Task: estimate the r2SCAN meta-GGA result for BiNi$_{4}$B$_{3}$O$_{10}$ [Cm, No. 8].
Answer: computed lowest unoccupied minus highest occupied band energy on the Brillouin-zone sampling grid (can exceed the band gap, 0 if smaller than 0.1 eV) 1.96 eV

Q: What does GGA-PBE give for NiCr$_{4}$Ti$_{6}$Hf$_{3}$ [P6$_{3}$/mmc, No. 194]?
A: The computed lowest unoccupied minus highest occupied band energy on the Brillouin-zone sampling grid (can exceed the band gap, 0 if smaller than 0.1 eV) is 0.00 eV.

Q: What does GGA-PBE give for Ni$_{2}$CoLa$_{2}$ [Cmce, No. 64]?
A: The computed lowest unoccupied minus highest occupied band energy on the Brillouin-zone sampling grid (can exceed the band gap, 0 if smaller than 0.1 eV) is 0.00 eV.

Task: estimate the GGA-PBE result for Co$_{4}$Mn$_{2}$Mo$_{6}$C [Fd$\bar{3}$m, No. 227].
Answer: computed lowest unoccupied minus highest occupied band energy on the Brillouin-zone sampling grid (can exceed the band gap, 0 if smaller than 0.1 eV) 0.00 eV